Computed values

We ran r2SCAN+rVV10 on Cr₂WMoN₄ (P3̄m1) (P3m1 site ordering, fraction of unlike pairs = 18%) and found that its density of states within about 0.4 eV of the Fermi level is 0.628 states/eV per atom.
When Pd3Hg (Pm-3m) is calculated with MACE-MPA-0 (machine-learned potential), the volume is 17 Å³ per atom.